Crystal & Symmetry & Method & Result \\
\hline
orthorhombic FeIr$_{2}$Ni$_{5}$ & No. 55 & r2SCAN meta-GGA & Fe magnetic moment 3.16 Bohr magnetons; Ir magnetic moment 0.62 Bohr magnetons \\
monoclinic Co$_{2}$La$_{2}$NP$_{2}$ & No. 12 & r2SCAN meta-GGA & Co magnetic moment 1.14 Bohr magnetons; P magnetic moment 0.04 Bohr magnetons; N magnetic moment 0.16 Bohr magnetons \\
tetragonal F$_{6}$MoNa$_{2}$ & No. 136 & r2SCAN+U & Mo magnetic moment 1.11 Bohr magnetons \\
tetragonal Co$_{2}$Ga$_{5}$Zn & No. 84 & r2SCAN meta-GGA & Co magnetic moment 0.45 Bohr magnetons \\